{"formula": "α-zinc diphosphide", "sg": "P43212", "case": "+3% biaxial strain in the (001) plane, other dimensions held", "xc": "DFT (PBEsol)", "ΔE vs. the undeformed cell [meV atom⁻¹]": 18.28, "⟨σ∥⟩ (tension positive) [GPa]": 4.740}